[PBEsol] Si0.5Ge0.5(100)-(2×1), with one H on each dimer atom, band of the umbrella of CH3 bonded to Si (3 modes per cell) at the reacting site after the step Si-H* + SiMe3(NMe2) → Si-SiMe3* + HNMe2, 1.2 nm² cell (remark: not checked against measurements; one random arrangement of the alloy; the product may have lower forms; rough, from few k-points): absolute IR intensity A per cell (E ∥ surface, both directions summed) = 52 km/mol
[PBEsol] wurtzite GaN with Y on 16.7% of the cation sites, stress-free, one quasi-random Ga40Y8N48 cell, single domain (remark: the same calculation in r2SCAN+rVV10 missed its lab check): piezoelectric coefficient d33 = 8.0 pm/V, piezoelectric coefficient d31 = -3.6 pm/V, piezoelectric coefficient d15 = -4.7 pm/V, d33,f piezo coefficient of a clamped thin film (c-axis direction) = 5.05 pm/V